DFT results

| compound | space group | theory | isotropic shear modulus μ (Hill approximation) [GPa] | polycrystalline Young's modulus (Hill) [GPa] | stiffness matrix element C11 [GPa] | stiffness matrix element C12 [GPa] | stiffness matrix element C44 [GPa] | Voigt-Reuss-Hill Poisson ratio ν_VRH |
|---|---|---|---|---|---|---|---|---|
| Cd2Pd6B | Fm-3m | PET-MAD-S 1.6 (machine-learned potential) | 52.26 | 140.0 | 198.6 | 118.7 | 62.54 | 0.339 |